First-principles data

## a bilayer of PtSSe (Se-Pt-S from the bottom) on HfS2 in AbC BcA stacking, sites lettered from the bottom, anions in capitals, strained to a common lattice
HSE06 on r²SCAN+rVV10 geometries results
remark: not checked against measurements
Γ-point valence band edge referenced to the upper vacuum level: -6.974 eV
projected weight of the highest-energy valence band state on layer 1 from the bottom: 0.00 %
projected weight of the highest-energy valence band state on layer 2 from the bottom: 100 %
M-point conduction-band minimum (CBM) measured from the upper-surface vacuum level: -5.721 eV
fraction of the CBM state localized on layer 1 from the bottom: 100 %
fraction of the CBM state localized on layer 2 from the bottom: 0.00 %

## a bilayer of MoSiGeN4 (N-Si-N-Mo-N-Ge-N from the bottom) in AbBcBbA BcCaCcB stacking, sites lettered from the bottom, anions in capitals
HSE06 on r²SCAN+rVV10 geometries results
remark: not checked against measurements
Γ-point valence band edge referenced to the upper vacuum level: -6.177 eV
projected weight of the highest-energy valence band state on layer 1 from the bottom: 2 %
projected weight of the highest-energy valence band state on layer 2 from the bottom: 98 %
conduction band minimum at K relative to the top vacuum level: -4.729 eV
fraction of the CBM state localized on layer 1 from the bottom: 100 %
fraction of the CBM state localized on layer 2 from the bottom: 0.00 %